Computed values

PdAu4(001) surface [#12], thickness t = 12.0 Å by revPBE → E_vac − EF 4.73 eV
Nb2AsP [Imm2], (010) surface, 5.1 Å film by rev-vdW-DF2 → E_vac − EF 4.65 eV
NbW2(100) surface [#69], thickness t = 4.8 Å by vdW-DF-cx → E_vac − EF 4.12 eV
B20 nickel monosilicide(001) surface, thickness t = 6.7 Å by LDA → E_vac − EF 4.73 eV [observed: NiSi (Pnma): work function = 4.7 eV]